Q: What does PBEsol on HSE06 geometries give for As on N's site next to Mg on Ga's site in wurtzite GaN (P63mc) (charge 0, spin 1/2, about C3v symmetry, nucleus: N with 4 Ga at 1.94 to 1.96 Å, 3.32 Å from the atom with the most spin, mean of 3 alike)?
A: The isotropic ¹⁴N hyperfine coupling a is 4.89 MHz, the axial ¹⁴N hyperfine coupling b (A∥ = a + 2b) is 2.41 MHz, the quadrupole coupling eQVzz/h of ¹⁴N is 0.41 MHz and the net spin on the atom (in its Voronoi cell) is 0.047 electrons.

Q: What does PBE0-D3(BJ)//ωB97X-D3(BJ) give for the gas-phase ligand exchange NiCl2 + SiH3N(CH3)2 → Ni(N(CH3)2)Cl + SiH3Cl (remark: not checked against measurements; the saddle lies below the separated products)?
A: The activation enthalpy at 298 K (from separated reactants, triplet path) is -2.4 kJ/mol.

Q: What does hybrid DFT (HSE06) give for a Si vacancy near the interface of pseudomorphic Si0.5Ge0.5 on Si(001) (2.1 Å into the Si0.5Ge0.5 from interface 1, at a site bonded to 1 Ge + 3 Si) (remark: one site in one model; this method missed its lab check)?
A: The vertical level above valence band of Si0.5Ge0.5 (charge -2 to -1) is 0.50 eV, the relaxation energy after the vertical transition (charge -2 to -1) is 0.16 eV and the mass-weighted displacement ΔQ between the charge states (-1/-2) is 2.8 amu^½ Å.

Q: What does hybrid DFT (HSE06) give for a vacancy on an O site with Cl incorporated, near the interface of SiO2 on Si(001) (structure model 2) (0.8 Å into the Si from interface 1) (remark: one site in one model; the passivant doesn't stay bonded at the defect; its rebonding leaves an atom further out short of a bond; its depth differs with its charge; this method missed its lab check)?
A: The isotropic Si-29 hyperfine coupling of the atom with the most spin (charge state 0) is -323.8 MHz.

Q: What does r2SCAN on r2SCAN+rVV10 geometries give for an F atom (bonded to 2 Zn of the surface) of reacted HF (split into F (on Zn) and H (on O)) on adsorbate-free wurtzite-type ZnO(10-10) (coverage 0.75 per nm²) (remark: other products may be lower)?
A: The Bader charge of F (ground state) is -0.76 e, the Bader charge of F (with the core hole, counting its charge) is -0.02 e and the adsorbate's gain of Bader electrons with the core hole (which overstates the charge transfer) is 0.26.

Task: estimate the HSE06 on r2SCAN geometries result for an O atom (bonded to 2 In and 2 Ga; 3.46 Å from the defect) at interstitial H (charge -1; as a hydroxyl; nearest metals Ga at 2.7 Å, Ga at 2.7 Å, In at 2.8 Å, In at 2.8 Å and Ga at 3.2 Å) in amorphous In-Ga oxide (In:Ga = 3:1) (remark: such values missed their lab check; a learned potential made the glass; metals trap two of the electrons, and in HSE06 such forms are almost never as stable as charge +1; includes a lasting rearrangement of the glass).
Answer: quadrupole coupling C_Q of ¹⁷O -3.14 MHz

Task: estimate the DFT (r2SCAN) result for a complex of oxygen on the nitrogen site and zinc on the aluminum site in aluminum nitride (AlN) (charge 0).
Answer: Bader charge of Al (mean over 3 atoms 2.4 Å from the defect's centre) 2.43 e, Bader charge of N (mean over 3 atoms 2.5 Å from the defect's centre) -2.23 e, Bader charge of Al (mean over 2 atoms 3.3 Å from the defect's centre) 2.41 e, Bader charge of N (mean over 2 atoms 3.6 Å from the defect's centre) -2.41 e, Bader charge of Al (mean over 2 atoms 3.7 Å from the defect's centre) 2.41 e and Bader charge of N (mean over 2 atoms 3.9 Å from the defect's centre) -2.41 e

Task: estimate the G0W0@ωB97X-D3(BJ)//ωB97X-D3(BJ) result for gaseous BCl2(OH) (name: dichloro(hydroxy)borane).
Answer: binding energy of occupied level 1 (counted from the highest, with levels of like energy grouped) 11.9 eV, binding energy of occupied level 2 (counted from the highest, with levels of like energy grouped) 12.3 eV, binding energy of occupied level 3 (counted from the highest, with levels of like energy grouped) 12.7 eV, binding energy of occupied level 4 (counted from the highest, with levels of like energy grouped) 12.8 eV, binding energy of occupied level 5 (counted from the highest, with levels of like energy grouped) 13.9 eV and binding energy of occupied level 6 (counted from the highest, with levels of like energy grouped) 14.9 eV

Q: What does DFT (r2SCAN) give for zirconium diffusing by the vacancy mechanism in tantalum nitride (TaN) (P-62m) (on Ta's site, paired with a vacancy of Ta)?
A: The Bader charge of Zr (in the lowest state) is 1.96 e, the magnetic moment of Zr (in the lowest state) is 0 μB, the relaxation volume (in the lowest state) is -0.5 Å³ and the shortest Zr-N distance (in the lowest state) is 2.22 Å.

Task: estimate the HSE06 on r2SCAN geometries result for a Zn atom (bonded to 4 O; 3.67 Å from the defect) at interstitial H (charge -1; as H on metal; nearest metals Ga at 1.6 Å, Zn at 1.9 Å, Ga at 3.0 Å, Ga at 3.2 Å and Ga at 3.2 Å) in non-crystalline Ga-Zn oxide of metal composition Ga:Zn = 5:1 (remark: such values missed their lab check; a learned potential made the glass; usually not the lowest form at this charge).
Answer: quadrupole coupling C_Q of ⁶⁷Zn 34.2 MHz

Task: estimate the r2SCAN+rVV10//rev-vdW-DF2 result for the reaction H2O* → OH* + H* on Mo(321) precovered with 3.0 (CH3)3CN per nm² (1.67 nm² cell) (remark: not checked against measurements; the layer rearranges into a lower form than its reference; the layer has a lower arrangement that the search missed; the search may have missed a lower arrangement of the layer).
Answer: reaction energy (each species adsorbed separately) -1.93 eV

Q: What does ωB97M-V//ωB97X-D3(BJ) give for the product complex of the gas-phase protolysis Pt(CH3)3Cp + HCl → Pt(CH3)3Cl + CpH (singlet) (remark: not checked against measurements)?
A: The enthalpy at 298 K relative to the separated reactants is -26.1 kJ/mol.

Task: estimate the PBEsol on HSE06 geometries result for a complex of nitrogen on the oxygen site and yttrium on the hafnium site in ordered Hf0.5Zr0.5O2 (Pc) (polar orthorhombic phase, Hf and Zr in alternate (001) planes, charge +3, spin 1/2, on the O site with 2 Hf and 1 Zr at a mean 2.11 Å, about C1 symmetry, nucleus: O with 2 Zr at 2.13 to 2.25 Å and 2 Hf at 2.13 to 2.34 Å, 2.53 Å from the atom with the most spin).
Answer: isotropic ¹⁷O hyperfine coupling a -2.55 MHz, axial ¹⁷O hyperfine coupling b (A∥ = a + 2b) -3.47 MHz, quadrupole coupling eQVzz/h of ¹⁷O -1.29 MHz and net spin on the atom (in its Voronoi cell) 0.021 electrons

Q: What does harmonic transition-state theory on RPBE//rev-vdW-DF2 give for the decomposition of Al(CH3)3* to Al(CH3)2* + CH3* on CH2CHCH2-covered Al/Rh-terminated RhAl(110) at 3.0 CH2CHCH2/nm² (1.01 nm² cell) (remark: the barrier may be too high, as the path starts above the reactants' lowest state; the saddle has no imaginary mode on a rigid slab; the layer rearranges into a higher form than its reference, and a lower one may exist)?
A: The log10 of the backward rate constant in s⁻¹ (300 °C, per site at unit coverages) is -1.5 and the log10 of the reaction probability per collision from the gas (300 °C, if the layer doesn't block it) is -17.8.

Q: What does TASK give for an O vacancy near the interface of amorphous Al2O3 on monolayer MoS2 (5.3 Å into the amorphous Al2O3 from interface 2, at a site bonded to 3 Al) (remark: one site in one model; one charge is only metastable; a nearby site is lower; a lower state of another sort isn't counted; not converged with the cell's size; a lower structure may be missing; the same calculation in HSE06 missed its lab check)?
A: The transition level above valence band of monolayer MoS2 (+2/+1) is 3.57 eV and the transition level above valence band of monolayer MoS2 (+2/0) is 2.80 eV.

Q: What does optB88-vdW//rev-vdW-DF2 give for the reaction MoCl4* → MoCl3* + Cl* on Si-terminated tetragonal MoSi2(112) precovered with 6.5 CH3 per nm² (1.24 nm² cell) (remark: the same calculation in rev-vdW-DF2 missed its lab check on clean surfaces' barriers; the surface itself rearranges; the layer rearranges into a higher form than its reference, and a lower one may exist; the layer has a lower arrangement that the search missed; may include a further rebuilding of the surface)?
A: The activation barrier from the adsorbed reactant is 0.33 eV.

Q: What does r2SCAN on PBEsol geometries give for random substitution of silicon by rhodium in rhodium silicide (RhSi) (Pnma) (12.0 per 100 lattice sites, or 24% of the Si sites) (remark: the lattice partly rebuilt itself on relaxing; a cell changed shape, which a film might not allow; not fully relaxed)?
A: The rough share of the projected density of states at the Fermi level (on Si) is 4 % and the rough share of the projected density of states at the Fermi level (on Rh) is 96 %.

Task: estimate the harmonic transition-state theory on r2SCAN+rVV10//rev-vdW-DF2 result for Si2H6* → SiH3SiH2* + H* on Ru(0001) precovered with 11.8 F/nm² (1.02 nm² cell) (remark: the same calculation in rev-vdW-DF2 missed its lab check on clean surfaces' barriers; it may split as it lands; the barrier may be too high, as the path starts above the reactants' lowest state; an earlier saddle may be higher).
Answer: log10 of the forward rate constant in s⁻¹ (200 °C) 10.7, log10 of the forward rate constant in s⁻¹ (300 °C) 11.3 and log10 of the forward rate constant in s⁻¹ (400 °C) 11.7

Task: estimate the result of a mean-field microkinetic model on optB88-vdW//rev-vdW-DF2 (worse than guessing on published processes) for thermal ALD of ZrAl3 on Al-terminated D023-ZrAl3(110) from ZrI4, then Al(CH3CH(CH2)CH3)3 (doses: 10 Pa for 2 s then 100 Pa for 10 s, with 5 s purges) (remark: this model missed its lab check; growth, off the film's composition; the co-reactant alone keeps depositing its own metal).
Answer: net Al growth per cycle (100 °C) 28 atoms/nm² and net Zr growth per cycle (100 °C) 2.8 atoms/nm²

Q: What does r2SCAN+rVV10 give for w-GaN:Gd with Gd at 33.3% of cation sites ((0001) film at +2% biaxial strain, one quasi-random Ga32Gd16N48 cell)?
A: The mean in-plane stress (positive if tensile) is 4.5 GPa.

Q: What does optB88-vdW on rev-vdW-DF2 geometries give for an ordered monolayer of the carboxylic acid C12H24O3 (R-COOH → RCOO* + ½ H2, R = 11-hydroxyundecyl) on adsorbate-free Co(0001) surface (remark: not checked against measurements; a small difference, which magnifies errors)?
A: The reaction energy per added molecule (on going from 3.81 to 4.76 per nm², negative if favourable) is -2.9 eV and the reaction energy per added molecule (on going from 4.76 to 5.44 per nm², negative if favourable) is -3.0 eV.

Q: What does rev-vdW-DF2 give for a cluster of 2 bismuth atoms on an octahedrally coordinated (1T) SnS2 monolayer (lowest form found, unreacted with the surface) (remark: the same calculation in r2SCAN+rVV10 missed its lab check; the intact adatom is only metastable)?
A: The binding energy per atom against isolated adatoms (positive if bound) is 0.48 eV and the energy to detach one atom as an isolated adatom is 0.96 eV.

Q: What does LAK on r2SCAN geometries give for an O atom (bonded to 1 In and 2 Ga; 2.34 Å from the defect) at an O vacancy (charge +2; the missing O was bonded to 1 In and 2 Ga; nearest metals Ga at 2.4 Å, Ga at 2.6 Å, In at 2.6 Å, In at 3.0 Å and Ga at 3.1 Å) in non-crystalline In-Ga oxide of metal composition In:Ga = 1:5 (remark: such values missed their lab check; a learned potential made the glass; includes a lasting rearrangement of the glass)?
A: The quadrupole coupling C_Q of ¹⁷O is 6.29 MHz.

Q: What does HSE06 ΔSCF on r2SCAN+rVV10 geometries give for an O atom (in a molecule with no bond to the surface; bonded to H and C; accepting an H bond from N, donating an H bond to N) of intact adsorbed EtCOOH on β-Si3N4(0001) (6.0 NH2/nm², 6.0 NH/nm²) (coverage 0.67 per nm²) (remark: its lab check passed, but had no case like this)?
A: The core-level O 1s binding energy (from the vacuum level of the adsorbate-free surface, calibrated to one measured line) is 536.68 eV.

Q: What does TASK give for the arsenic vacancy with 2 added fluorine atoms near the interface of Al2O3 on Ga-terminated GaAs(001) (1.7 Å into the GaAs from interface 1, the upper cation-terminated (001) face of GaAs against Al2O3) (remark: one site in one model; shallow levels aren't counted)?
A: The stable charge with the Fermi level at the VBM of GaAs is 1 e and the stable charge with the Fermi level at the CBM of GaAs is -1 e.

Q: What does harmonic transition-state theory on RPBE//rev-vdW-DF2 give for the surface reaction SiCl4_ads → SiCl3_ads + Cl_ads on Ti5Si3(0001), Si/Ti termination (remark: the program warned about an electronic state; the barrier may be too low, as DFT didn't follow the whole path)?
A: The log10 of the forward rate constant in s⁻¹ (200 °C) is 12.3, the log10 of the forward rate constant in s⁻¹ (300 °C) is 12.3, the log10 of the forward rate constant in s⁻¹ (400 °C) is 12.3, the log10 of the backward rate constant in s⁻¹ (300 °C, per site at unit coverages) is -6.2 and the log10 of the reaction probability per collision from the gas (300 °C) is 0.0.

Task: estimate the DFT (r2SCAN) result for interstitial O near the interface of amorphous ZrO2 on amorphous Al2O3 (5.5 Å into the amorphous Al2O3 from interface 1, bonded to 2 Al + 1 O at charge 0, bonded to 4 Al at charge -2) (remark: one site in one model; a metastable level in HSE06; includes a wider rearrangement of the stack; not converged with the cell's size; the same calculation in HSE06 missed its lab check).
Answer: transition level above valence band of amorphous ZrO2 (0/-1) 0.86 eV

Q: What does ωB97M-V/SMD//B3LYP-D4 give for the third transition state in the aqueous cleavage of the Si-N bond of Si(NH2)2(OH)-NHSiH3 (a cluster model of silicon nitride) by H3PO4 (6 further explicit waters, etchant at 1 mol/L, associative path; at this point: Si-O forms)?
A: The Si-N Wiberg bond order (bond to the leaving group) is 0.73, the intrinsic atomic orbital charge on the central Si is 1.80 e, the intrinsic atomic orbital charge on the leaving N is -1.19 e and the Si-O Wiberg bond order (forming bond) is 0.09.

Task: estimate the hybrid DFT (HSE06) result for interstitial hydrogen in amorphous SnO2 (mean over sites) (remark: a learned potential made the glass; not checked against measurements; the RPA puts such levels lower in energy; some of its traps are shallow in r2SCAN, and may ionise in a larger cell).
Answer: transition level below conduction band (+1/-1) -0.84 eV and transition level below conduction band (+1/-1, after any downhill hop at each charge) -0.85 eV

Q: What does rev-vdW-DF2//r2SCAN+rVV10 give for the reaction Cl* + H* → HCl(g) (recombinative desorption) at the two atoms of one dimer (Si-Cl and Si-H) on otherwise H-covered 3C-SiC(001)-2×1 (1.52 nm² cell) (remark: r2SCAN+rVV10 missed its lab check on barriers; no saddle was found)?
A: The activation barrier is 3.63 eV.

Task: estimate the ωB97M-V/SMD//B3LYP-D4 result for the solution-phase oxidation by HO2⁻ of the Ge–Si linkage in GeH2F–SiH3 (a cluster mimicking SiGe, with water as solvent) (3 further explicit waters, etchant at 1 mol/L, multistep oxidation) (remark: this method missed its lab check; the change with temperature is unreliable; counts from a minimum that may not be reached; ωB97M-V's barriers for Ge and SiGe are far above those from measured etch rates).
Answer: Gibbs energy barrier at 80 °C (largest rise from the reactants or any minimum reached first, even off the path) 38.5 kJ/mol and log10 of the Eyring rate per bond in s⁻¹ (80 °C, 1 mol/L of etchant) 7.2

Task: estimate the rev-vdW-DF2 with HSE06 band edges result for Y on Mg's site in MgZn7Se8 (F-43m) (an ordered alloy, with the pure elements as reservoirs) (remark: not checked against measurements).
Answer: formation energy with Fermi level in mid gap -0.51 eV and most stable charge with Fermi level in mid gap 1 e